Computed values

| compound | space group | system | theory | remark | result |
|---|---|---|---|---|---|
| Hf3Zr4TiN8 | Cm | neutral missing nitrogen atom (site 8 of 8), 48-atom cell, from the pure elements | PET-OMAD-S (machine-learned potential) | - | formation energy 3.5 eV |
| La3Pd3Ag3Al5Ga | P1 | middle pair | HSE | - | D(E) averaged from about 0.4 eV below to about 0.4 eV above EF 0.524 states/eV per atom |
| (101)-oriented La2Zr2O5Te2 surface | I4/mmm | 4.1 Å film | N12 | - | EA 3.1 eV |
| RuCo2NiRh2Al6 | Pmm2 | - | r²SCAN | - | D(E) averaged from about 0.4 eV below to about 0.4 eV above EF 0.322 states/eV per atom; Voigt–Reuss–Hill shear modulus 119.8 GPa; VRH-averaged elastic modulus E 300.3 GPa; mixing energy relative to RuCo2Ni3Al6 and RuCo2Rh3Al6 in the Pmm2 structure 11.12 meV per atom; VRH Poisson's ratio 0.253; polycrystalline P-wave velocity 7.090 km/s |
| GdBiO3 | Cm | nitrogen atom occupying an oxygen lattice site (site 4 of 4), 16.7% N | HSE | - | calculated highest occupied to lowest unoccupied eigenvalue gap 2.170 eV; net magnetic moment of the simulation cell (spin only) 15 Bohr magnetons; maximum spin magnetic moment on a single atom 6.926 Bohr magnetons |
| YbMn2Ge2 | I4/mmm | - | PBEsol+SOC | 4f moments left out | magnetization M 0.8 μ_B/atom |
| Ba2WInO6 | Fm-3m | - | r²SCAN | - | a 8.262 angstrom |
| CaSn4Se6 | - | (100)-oriented slab, about 9 Å thick (on the ordered crystal's own axes), with S for the outermost Se | HSEsol | - | vacuum work function 5.0 eV |
| MgZnSe2 | Pmc21 | (010) surface, 14.2 Å film | WC | - | calculated electronic band gap 2.0 eV |
| (100)-oriented BPSe4 surface | I-4 | 11.2 Å film | r²SCAN | - | mean distance to the closest neighbouring atom 2.072 angstrom; film thickness t from the outermost nuclear positions 11.37 angstrom; minimum interatomic distance 1.913 angstrom |
| Ti4IrAu | P4/mmm | platinum atom occupying an iridium lattice site, 1 in 4 | optPBE-vdW | - | D(E) averaged from about 0.4 eV below to about 0.4 eV above EF 0.712 states/eV per atom |
| Sc10Sb3As3 | P-62m | neutral antimony self-interstitial, 32-atom cell | r²SCAN | - | maximum atomic displacement in the host lattice 3.334 angstrom |